- Al₆NiCo₃W₆ in P6̄: PBEsol density of states within about 0.4 eV of the Fermi level 0.747 states/eV per atom, energy of mixing from W3Co2Al3 and W3Ni2Al3 in the P-62m structure -0.986 meV/atom
- δ-Ni₂Al₃: HSE06 density of states within about 0.4 eV of the Fermi level 0.211 states/eV per atom
- Co₆MgP₄ in P6̄m2, S-for-P substitution (9-fold site), 1 in every 12 substituted: r²SCAN density of states within about 0.4 eV of the Fermi level 0.555 states/eV per atom
- Al₄MgLi₃ in P4̄m2: r²SCAN density of states within about 0.4 eV of the Fermi level 0.309 states/eV per atom